DFT results

rev-vdW-DF2 predicts that Ir(CH₂CHCH₂)(CO)* → Ir(CH₂CHCH₂)* + CO* on Ir(111) (remark: this method missed its lab check) has an activation barrier from the adsorbed reactant of 0.22 eV.
r²SCAN+rVV10//rev-vdW-DF2 gives the reaction SiH3Cl* → SiH2Cl* + H* on Si-terminated tetragonal WSi2(112) (remark: the same calculation in rev-vdW-DF2 missed its lab check; the saddle is mainly another motion than the bond's breaking) an activation barrier from the adsorbed reactant of 0.32 eV and an energy of the transition state relative to the gas-phase reactant of -0.02 eV.
optB88-vdW//rev-vdW-DF2 gives SiH₃F(ads) → SiH₂F(ads) + H(ads) on the W(110) surface (remark: the same calculation in rev-vdW-DF2 missed its lab check; it probably has a faster way to split) an activation barrier from the adsorbed reactant of 0.04 eV and an energy of the transition state relative to the gas-phase reactant of -2.45 eV.
rev-vdW-DF2 gives the splitting of surface-bound Si₂H₆ into 2 surface-bound SiH₃ fragments on molybdenum(110) with a pre-existing fluorine coverage of 10.7 atoms per nm² (lateral cell area: 1.12 nm²) (remark: this method missed its lab check on clean surfaces' barriers; the layer rearranges into a higher form than its reference, and a lower one may exist; an adsorbed state may be short-lived; it may split as it lands; the layer has a lower arrangement that the search missed; only an estimate, as no saddle converged; further bonds break past the saddle) an activation barrier from the adsorbed reactant of 0.24 eV.